DFT results

compound & symmetry & case & functional & remark & formation enthalpy [eV] \\
\hline
CaZn$_{2}$Sn$_{2}$ & P4/nmm, tetragonal & neutral Zn antisite on the Sn site (Zn$_{Sn}$) (4-fold site), 30-atom cell, from the pure elements & DFT (PBEsol) & doubtful & -0.1 \\
Ba2MgZn3Al4 & P-4m2 & neutral Zn vacancy (4-fold site), 30-atom cell, from the pure elements & DFT (PBEsol) & - & 1.6 \\
WMoRu$_{6}$ & P-3m1, trigonal & neutral Mo antisite on the Ru site (Mo$_{Ru}$) (next to 3 Mo, 8 Ru and 1 W), 48-atom cell, from the pure elements & PET-OMAD-S (machine-learned potential) & - & 0.5 \\
In$_{6}$P$_{2}$As$_{3}$Sb & P-4m2, tetragonal & neutral vacancy on the In sublattice (V$_{In}$) (site 2 of 3), 24-atom cell, from the pure elements & DFT (PBEsol) & - & 2.1 \\